r2SCAN+rVV10 gives an unsupported (110) thin film of fluorite-structured CeO<sub>2</sub> (Fm-3m) with 8 cation layers (2 × (O → NH) per face per cell, cell area 42 Å²) (remark: not checked against measurements) a surface excess stress parallel to the cell edge of length 5.43 Å (positive values indicate tension) of -0.99 N/m, a surface stress perpendicular to the 5.43 Å cell edge (tensile positive) of 2.53 N/m and a shear surface stress along the 5.43 Å cell edge (absolute value) of 0.00 N/m.